First-principles data

r²SCAN predicts that tetragonal AcPt₂Si₂ (P4/nmm) has a cell volume per atom of 19.2 Å³/atom.